First-principles data

crystal & symmetry & case & theory & remark & calculated energy band gap [eV] \\
\hline
HfSn4S8Se2 & C2/m & -3% biaxial strain in the (001) plane & rev-vdW-DF2 & doubtful: the gap is so narrow that the bands may be crossed or inverted & 0.12 \\